DFT results

Compound  System  Theory  Remark  in-plane lattice constant held at the single-layer value [Å]  Interlayer adhesion energy per interface [meV/Å²]  Potential step ΔV (upper minus lower vacuum) [mV]  P_2D (out of plane, positive upward) [pC/m]
5-layer stack of MoS2 in AbA BcB CaC BcB CaC stacking  stacking order: bottom → top, anions: uppercase  rev-vdW-DF2  not checked against measurements  3.163  22.66  -126.0  -1.116
a 5-layer stack of WS2 in AbA BcB CaC AcA CaC stacking  sites lettered from the bottom, anions in capitals  rev-vdW-DF2  not checked against measurements  3.170  22.71  -122.3  -1.083